{"formula": "an isolated pair of neutral He and Mn atoms", "case": "lowest electronic state found, relative to the separate atoms", "xc": "scalar-relativistic MP2", "remark": "not checked against measurements", "interatomic potential energy U(r) at r = 0.05 Å [eV]": 10025.1, "interatomic potential energy U(r) at r = 0.07 Å [eV]": 6344.9, "interatomic potential energy U(r) at r = 0.1 Å [eV]": 3754.5, "interatomic potential energy U(r) at r = 0.125 Å [eV]": 2648.6, "interatomic potential energy U(r) at r = 0.15 Å [eV]": 1965.3, "interatomic potential energy U(r) at r = 0.2 Å [eV]": 1179.1}
{"formula": "[LaF(H2O)8]²⁺ dissolved in water", "case": "capped square antiprismatic, singlet", "xc": "B3LYP-D4/C-PCM with 12 explicit outer waters", "av. La–F bond distance [angstrom]": 2.502, "average La–O distance to the coordinated water molecules [angstrom]": 2.687, "number of hydrogen bonds accepted from the solute by outer-shell water molecules": 13, "number of HOH···solute hydrogen bonds from the outer waters": 7}
{"formula": "aqueous cleavage of the Si-Si bond of Si(OH)-Si at a corner of a ten-atom cage cut from silicon and capped with H, as on a (111) face (a cluster model of silicon) by HF", "case": "3 further explicit waters, etchant at 1 mol/L, associative path", "xc": "PBE0-D3(BJ)/SMD//B3LYP-D4", "remark": "this method missed its lab check; the change with temperature is unreliable; rough, as its top isn't a saddle", "log₁₀(k_TST/s⁻¹) per bond (80 °C, [etchant] = 1 M)": -2.3}
{"formula": "ZrO2", "sg": "Pca21", "case": "S on O's site, on the 4a site with 3 Zr + 1 O neighbours at a mean 2.23 Å, in the growth that favours it most, with chemical potentials relative to the elements of -1.89 eV for S and -4.68 eV for O", "xc": "r²SCAN with HSE06 band edges", "remark": "not checked against measurements", "formation energy at the VBM for charge state +3 [eV]": -2.18, "formation energy at the VBM for charge state +2 [eV]": -1.55, "formation energy at the VBM for charge state +1 [eV]": 0.64, "formation energy at the VBM for charge state 0 [eV]": 2.18, "defect formation energy with EF halfway between the VBM and CBM [eV]": 2.18}
{"formula": "first intermediate formed when H2F3⁻ cleaves the Si-N bond of Si(NH2)3-NHSiH3 (a silicon nitride model cluster) in water", "case": "3 further explicit waters, etchant at 1 mol/L, associative path; at this point: adduct", "xc": "B3LYP-D4/C-PCM", "d(Si–N) for the bond to the leaving group [angstrom]": 1.737, "internuclear separation R(Si–F) of the new bond [angstrom]": 1.730, "angle between the newly formed bond and the leaving-group bond [degrees]": 91}
{"formula": "BN", "sg": "F-43m", "case": "C on B's site, neutral, 1 unpaired electron, 1e20 defects/cm³", "xc": "r²SCAN + T-matrix and Boltzmann transport", "remark": "this method missed its lab check; leaves out scattering by the defect's spin or reorientation", "LTC at 300 K with the defect modelled solely by its mass difference ΔM [W/mK]": 811, "κL (300 K, defect IFC perturbation only) [W/mK]": 589}
{"formula": "interstitial F in a stack of monoclinic HfO2(010) between TiN(001) electrodes with 7.5 more O per nm²", "case": "0.6 Å from the electrode's outer plane at interface 1, 9.4×10¹³ per cm²", "xc": "LAK", "remark": "one site in one model; includes a wider rearrangement of the stack; not checked against measurements", "E_f at the electrode's EF (F2 molecule reference) [eV]": -2.68}
{"formula": "isolated neutral Nb–Pd atom pair", "case": "lowest electronic state found, head-on collision, by centre-of-mass energy", "xc": "scalar-relativistic r²SCAN", "remark": "not checked against measurements", "minimum internuclear distance at a collision energy of 1 eV [angstrom]": 1.784, "minimum internuclear distance at a collision energy of 3 eV [angstrom]": 1.709, "minimum internuclear distance at a collision energy of 10 eV [angstrom]": 1.560, "minimum internuclear distance at a collision energy of 30 eV [angstrom]": 1.371, "minimum internuclear distance at a collision energy of 100 eV [angstrom]": 1.132, "minimum internuclear distance at a collision energy of 300 eV [angstrom]": 0.911}